DFT results

(11-20)-oriented AlN surface, film thickness 9.3 Å; PBE+D2; electron affinity (EA): 2.85 eV [measured: AlN (P63mc): electron affinity 1.9 eV]